Calculated properties

With RPBE on r2SCAN geometries, we obtain for Cd diffusing by the vacancy mechanism in RuTi (space group Pm$\bar{3}$m) (occupying the Ru lattice site, associated with a missing Ru atom) (remark: not checked against measurements; an upper bound; activation energies built on it missed their lab check) a migration barrier (in all three dimensions) of 3.76 eV and a top of the highest hop in which the guest moves (above the lowest guest-vacancy pair) of 1.48 eV. Calculations on an O atom (bonded to 4 In at 2.09 to 2.30 Å) in amorphous In2O3 (defect-free, quenched sample 5) with r2SCAN with semicore states (remark: such values missed their lab check; a learned potential made the glass) yield a quadrupole coupling C_Q of ¹⁷O of 1.50 MHz. Calculations on a vertical heterostructure of one HfSe$_{2}$ monolayer on one polar α-In$_{2}$Se$_{3}$-type Al$_{2}$Se$_{3}$ monolayer (1×1 overlayer on a 1×1 polar substrate strained to fit, tetrahedral side up, substrate P↑ (toward HfSe$_{2}$)) with optB86b-vdW (remark: not checked against measurements; rough, as the gap is nearly or fully closed) yield an electrostatic potential step (vacuum above minus below) of 1.361 V. With G0W0@ωB97X-D3(BJ)//ωB97X-D3(BJ), we obtain for gaseous RhCp(CO)(NMe3) (name: carbonyl(cyclopentadienyl)(trimethylamine)rhodium) (remark: not checked against measurements) a binding energy of occupied level 25 (counted from the highest, with levels of like energy grouped) of 23.5 eV, a binding energy of occupied level 26 (counted from the highest, with levels of like energy grouped) of 26.5 eV, a binding energy of occupied level 27 (counted from the highest, with levels of like energy grouped) of 29.4 eV and a binding energy of occupied level 28 (counted from the highest, with levels of like energy grouped) of 33.0 eV. With r2SCAN+rVV10, we obtain for the band of the bend of OH bonded to Si (mixed with the Si-O stretch of OH bonded to Si; motion of the slab's own bonds; one mode per cell) at the reacting site after the step O-Hf(C5H5)(NMe2)2* → O-HfH(C5H5)(NMe2)* + MeN=CH2 (earlier: HfCp(NMe2)3 binds at O-H and loses NMe2 as HNMe2) on hydroxylated α-cristobalite SiO$_{2}$(101) (single silanols, 4.9 OH/nm²) (computational cell 1.6 nm² in area) (remark: the product may have lower forms) a share of the named motion in the band of 47 %. Calculations on a Ga atom (bonded to 5 O; 3.93 Å from the defect) at interstitial H (charge -1; as H on metal; nearest metals Ga at 1.7 Å, Ga at 1.9 Å, Ga at 2.8 Å, Ga at 3.2 Å and Ga at 3.3 Å) in Ga$_{2}$O$_{3}$ (amorphous) with HSE06 on r2SCAN geometries (remark: such values missed their lab check; a learned potential made the glass; usually not the lowest form at this charge) yield a quadrupole coupling C_Q of ⁷¹Ga of 8.0 MHz. With optB88-vdW//rev-vdW-DF2, we obtain for MeCp-precovered Ir(211) (2.2 ligands/nm²) with adsorbed H$_{2}$ (slab area 1.82 × 10⁻¹⁴ cm² per cell) (remark: the same calculation in rev-vdW-DF2 missed its lab check on clean surfaces; it may split as it lands) an adsorption energy (negative if bound) of -0.15 eV. Calculations on the reaction AlMe* → Al* + Me* (further dissociation; following AlMe3 → AlMe2* + Me* and then AlMe2* → AlMe* + Me*; the grafted Al is bonded to three Cu of the surface) on bare Cu(111) (0.88 nm² cell) with RPBE//r2SCAN+rVV10 (remark: not checked against measurements) yield a reaction energy of 1.82 eV and a reaction energy (to the product, at the best site found) of 0.51 eV. With r2SCAN+rVV10, we obtain for rocksalt-structured GaN with 8.33% of its cation sites taken by Zn and 8.33% by Sn (no applied stress, one SQS realization with cell contents Ga$_{40}$Zn$_{4}$Sn$_{4}$N$_{48}$) (remark: this method missed its lab check) an energy relative to the wurtzite phase of 783.0 meV per formula unit. With r2SCAN on HSE06 geometries, we obtain for interstitial Pt in 4H-SiC (space group P63mc) (4H polytype, charge +1, spin 1/2, about C1 symmetry, nucleus: C with 3 Si at 1.79 to 2.17 Å and 1 Pt at 1.93 Å, with the most spin) (remark: in a test radical the isotropic part was over 25% off the all-electron value) an isotropic ¹³C hyperfine coupling a of 120 MHz and an axial ¹³C hyperfine coupling b (A∥ = a + 2b) of 47.6 MHz. Calculations on N on O's site next to S on O's site in monoclinic HfO2 (space group P21/c) (in its lowest form at each charge) with DFT-r2SCAN (remark: not checked against measurements) yield a lowest principal value of the elastic dipole (positive if it expands the crystal) (charge +1, Fermi level at the valence band top) of 3.8 eV, a middle principal value of the elastic dipole (positive if it expands the crystal) (charge +1, Fermi level at the valence band top) of 11.5 eV and a highest principal value of the elastic dipole (positive if it expands the crystal) (charge +1, Fermi level at the valence band top) of 19.8 eV. Calculations on an intermediate of the gas-phase reaction MoH2Cp2 + Si(CH3)(OSiH3)3 → MoH2(CH3)Cp + Si(OSiH3)3(cyclo[CHCHCHCHCH]) (singlet, whose only reacting bonds are the old Mo-C and the new Mo-C; second reactant: a molecular model of a methyl; surface modeled: a low-k organosilicate) with PW6B95-D3(BJ)//ωB97X-D3(BJ) (remark: not checked against measurements) yield an enthalpy at 298 K relative to the separated reactants of 170.1 kJ/mol. Calculations on decohesion at a (0001) layer of cobalt atoms substituting for ruthenium in ruthenium (Ru) (space group P6$_{3}$/mmc) (Γ_Co = 3.95 nm⁻² (1 per 4 primitive 2D cells), cell charge q = 0, cleaved between atomic planes spaced by 2.13 Å) with RPBE on rescaled r2SCAN geometries (remark: not checked against measurements; may be of another magnetic state) yield a change in the rigid work of separation per Co atom (from the pure crystal's) of -0.32 eV, a peak traction (in rigid separation, estimated at r2SCAN's peak opening) of 33.6 GPa and a relative change in the peak traction (from the pure crystal's, estimated at r2SCAN's peak opening) of -3.7 %. With r2SCAN+rVV10, we obtain for the band of the C-C stretch of CH3 bonded to C (mixed with the N-C stretch of CH3 bonded to N; N-C stretch of CH2 bonded to C and N; the 2nd highest in wavenumber of 3 such; one mode per cell) at the reacting site after the step O-H* + Hf(NEtMe)4 → O-Hf(NEtMe)3* + HNEtMe on Ge(100)-(2×1), with one OH and one H on each dimer, and every OH on the same side of the row (1.3 nm² cell) (remark: the product may have lower forms) a mean length of the stretching bonds of 1.525 Å, a Cartesian force constant between the bond's two atoms (along the bond) of 17.5 eV/Å² and a share of the named motion in the band of 31 %. Calculations on the reaction Co(CH$_{2}$CHCH$_{2}$)(CO)$_{3}$* → Co(CH$_{2}$CHCH)(CO)$_{3}$* + H* on Si-terminated CoSi$_{2}$(111) precovered with 8.1 H per nm² (slab area 1.49 × 10⁻¹⁴ cm² per cell) with harmonic transition-state theory on rev-vdW-DF2 (remark: this method missed its lab check on clean surfaces' barriers; the layer has a lower arrangement that the search missed; the barrier may be far too high, as the path may not begin at the reactant's lowest pose; any barrier to entering the layer is left out; may be too fast, as any rise to the separated fragments isn't counted) yield a log10 of the reaction probability per collision from the gas (300 °C, if the layer doesn't block it) of -2.3. Calculations on the vapor-phase conversion of TaH$_{3}$Cl$_{2}$ and SiH$_{4}$ into TaH$_{4}$Cl and SiH$_{3}$Cl by exchange of ligands with transition-state theory with Eckart tunneling on r2SCAN-D4//ωB97X-D3(BJ) (remark: not checked against measurements) yield a log10 of the rate constant in cm³ molecule⁻¹ s⁻¹ (100 °C, high-pressure limit) of -26.5, a log10 of the rate constant in cm³ molecule⁻¹ s⁻¹ (200 °C, high-pressure limit) of -23.0, a log10 of the rate constant in cm³ molecule⁻¹ s⁻¹ (300 °C, high-pressure limit) of -21.4 and a log10 of the rate constant in cm³ molecule⁻¹ s⁻¹ (400 °C, high-pressure limit) of -20.2. Calculations on Ni on Nb's site in ferroelectric LiNbO3 (space group R3c) with DFT-r2SCAN yield a unpaired electrons (charge +2) of 1, a unpaired electrons (charge +1) of 0.0, a unpaired electrons (charge -1) of 0.0, a unpaired electrons (charge -2) of 1 and a unpaired electrons (charge -3) of 2. Calculations on the Li–Sn complex (LiGa–SnGa) in alpha-gallium nitride (lowest-energy configuration for each charge state) with DFT-HSE06 (remark: the spin is unsure; not checked against measurements) yield a lowest principal value of the elastic dipole (positive if it expands the crystal) (charge +1, Fermi level at the valence band top) of 9.5 eV, a middle principal value of the elastic dipole (positive if it expands the crystal) (charge +1, Fermi level at the valence band top) of 12.2 eV and a highest principal value of the elastic dipole (positive if it expands the crystal) (charge +1, Fermi level at the valence band top) of 13.6 eV. Calculations on attack by H$_{2}$F$_{3}$⁻(aq) on the SiON model cluster Si(OSiH$_{3}$)$_{2}$(NH$_{2}$)-NHSiH$_{3}$ with rupture of the Si–N bond (plus 3 explicit H2O, etchant conc. 1 M, proceeding associatively on a path other than the lowest found) with r2SCAN-D4/SMD//B3LYP-D4 (remark: this method missed its lab check; ωB97M-V's Si-N barriers are far below those from measured etch rates) yield a Gibbs energy barrier at 25 °C (largest rise from the reactants or any minimum reached first) of 48.8 kJ/mol. With r2SCAN+rVV10, we obtain for one O atom on free-standing monolayer 1H-MoS2 with one S vacancy in the upper face (at the transition state for passing through) (remark: bonds of the sheet break open; the guest pulls one of the sheet's atoms from its place) a harmonic wavenumber of the guest with the sheet held still (highest mode) of 695 cm-1, a harmonic wavenumber of the guest with the sheet held still (2nd highest mode) of 528 cm-1 and a harmonic wavenumber of the guest with the sheet held still (3rd highest mode) of 188 cm-1. With DFT-r2SCAN, we obtain for a Ga atom (bonded to 4 O; 3.33 Å from the defect) at an O vacancy (charge 0; the missing O was bonded to 1 Ga and 2 Zn; nearest metals Zn at 1.6 Å, Ga at 1.6 Å, Zn at 2.1 Å, Zn at 3.3 Å and Ga at 3.3 Å) in amorphous oxide with a metal composition of In:Ga:Zn = 1:1:2 (remark: not checked against measurements; a learned potential made the glass; includes a lasting rearrangement of the glass; with the core hole its sign may differ) an initial-state Ga 1s binding-energy shift (relative to its element's mean in the defect-free film) of -0.17 eV and an initial-state Ga 1s binding-energy shift (relative to the same atom without the defect) of -0.17 eV. With r2SCAN+rVV10, we obtain for wurtzite ZnO with Sc on 12.5% of the cation sites and compensating vacancies on 6.25% of the cation sites (stress-free, one quasi-random Zn39Sc6O48 cell, single domain) a clamped-ion piezoelectric constant e33 of -0.53 C/m², an internal-strain part of the piezoelectric constant e33 of 2.21 C/m² and a clamped-ion elastic constant C33 of 283 GPa. Calculations on the reaction AlH3(N(CH3)3)* → AlH3* + N(CH3)3* on Mo(110) precovered with 2.3 (Cp) per nm² (1.75 nm² cell) with rev-vdW-DF2 yield a Al-N distance in the transition state (breaking bond) of 3.08 Å, a magnitude of the transition state's imaginary frequency (rigid slab) of 36 cm-1, a net Bader charge on the adsorbate in the transition state of -0.27 e and a zero-point correction to the forward barrier of -0.08 eV. Calculations on a freestanding ($\bar{1}$11)-oriented monoclinic ZrO$_{2}$ (P21/c) thin film with a thickness of 6 cation layers (bare, 1 Nb_Zr + 1 N_O per 44 Å² cell, dopants in the second cation layer) with r2SCAN on r2SCAN+rVV10 geometries (remark: not checked against measurements) yield a solution energy (taking up monoclinic NbON and giving off monoclinic ZrO2) of 0.383 eV per Nb and a change on doping in the vacuum-level step (face near the dopants minus far face) of 0.13 eV. Calculations on Pd_Ta in a-Ta$_{4}$N (mean across local environments, one per site) with DFT-r2SCAN (remark: not checked against measurements; a learned potential made the glass; sites were chosen for an easy hop of the host's atom) yield a binding energy to a neighbouring Ta vacancy (positive if they attract) of 0.02 eV, a barrier to hop into a neighbouring Ta vacancy of 0.94 eV and an activation energy of the vacancy hop relative to Ta's own (barrier difference less binding) of 0.01 eV. With LAK on r2SCAN geometries, we obtain for an O atom (bonded to 1 In, 1 Ga and 2 Zn at 1.92 to 2.22 Å) in amorphous oxide with a metal composition of In:Ga:Zn = 1:4:1 (defect-free quenched configuration #3) (remark: such values missed their lab check; a learned potential made the glass; the sign means little, as η is near 1) a quadrupole coupling C_Q of ¹⁷O of -1.78 MHz. With RPBE//r2SCAN+rVV10, we obtain for the etch reaction CuCl(s) + 2 NH3(g) → CuCl(NH3)2(g) of CuCl bulk phase (space group F-43m) (remark: only r2SCAN+rVV10 has a lab check's verdict) an overall reaction energy per atom removed of -0.25 eV. With detailed balance with unit sticking on rev-vdW-DF2, we obtain for N$_{2}$H$_{4}$ on Rh(100) (remark: this method missed its lab check on binding energies) a log10 of the desorption rate constant in s⁻¹ (200 °C) of 0.0, a log10 of the desorption rate constant in s⁻¹ (300 °C) of 3.0 and a log10 of the desorption rate constant in s⁻¹ (400 °C) of 5.0. With a collision-limit estimate on ωB97M(2)//PBE0-D3(BJ), we obtain for the gas-phase reaction Sr(NEt2)2 → Sr(NEt2) + NEt2 (remark: not checked against measurements) a log10 of an upper bound on the high-pressure rate constant in s⁻¹ (400 °C) of -0.9. With LAK on r2SCAN geometries, we obtain for an O atom (bonded to 2 Ga and 2 Zn; 3.35 Å from the defect) at interstitial H (charge +1; as a hydroxyl; nearest metals Ga at 2.3 Å, Ga at 2.5 Å, Ga at 2.5 Å, Ga at 2.7 Å and Zn at 2.8 Å) in amorphous Ga-Zn oxide (Ga:Zn = 2:1) (remark: such values missed their lab check; a learned potential made the glass; includes a lasting rearrangement of the glass) a quadrupole coupling C_Q of ¹⁷O of -2.94 MHz. With DFT-r2SCAN, we obtain for a Ga atom (bonded to 4 O; 3.70 Å from the defect) at interstitial H (charge -1; as a hydroxyl; nearest metals Ga at 2.4 Å, Ga at 2.5 Å, Ga at 2.6 Å, Ga at 2.6 Å and Ga at 2.9 Å) in a-Ga-Zn-O (cation ratio Ga:Zn = 5:1) (remark: such values missed their lab check; a learned potential made the glass; metals trap two of the electrons; includes a lasting rearrangement of the glass) a quadrupole coupling C_Q of ⁷¹Ga of 21.7 MHz and a field-gradient asymmetry η of 0.20. With r2SCAN ΔSCF on r2SCAN+rVV10 geometries, we obtain for a surface Co atom (bonded to H and 9 Co, and to O of the adsorbate; 0.1 Å above the adsorbate-free surface's top heavy atom) beside the adsorbed product of the step H2O → OH* + H* (H2O dissociates at a bond to H) on bare Co(0001) (coverage 1.19 per nm²) (remark: its calibration, in a metal, may not carry over; the product may have lower forms; about the mean of a spin-split line) a core-level Co 2p3/2 binding energy (from the Fermi level, calibrated to one measured line) of 778.37 eV.